At the r2SCAN with half a core hole level, an O atom (neighbours Ga at 1.88 Å (which has 4 O), Ga at 1.95 Å (5 O), Zn at 2.03 Å (4 O), In at 2.14 Å (5 O)) in amorphous InGaZnO4 (pristine, quenched model 8, 1 eV broadening, energies calibrated against the measured ZnO peak) (remark: such values missed their lab check; a learned potential made the glass) shows an O K-edge absorption threshold (taken at a cross-section of 0.25 Mb) of 533.04 eV, an O K-edge XAS centroid (528–548 eV) of 539.25 eV and an O K-edge absorption peak energy (single peak) of 538.3 eV.